r2SCAN run on BiCuO2 (space group C2/m) finished: number of 6s electrons per bismuth atom in filled states = 1.7, occupied Bi 6s band centre relative to the VBM = -9.12 eV, number of 6p electrons per bismuth atom in filled states = 1.4, occupied Bi 6p band centre relative to the VBM = -4.37 eV, number of 3d electrons per copper atom in filled states = 9.6, occupied Cu 3d band centre relative to the VBM = -1.12 eV
r2SCAN+rVV10 run on BaGaSbS4 (space group P2_1/m) finished: incompressibility = 20 GPa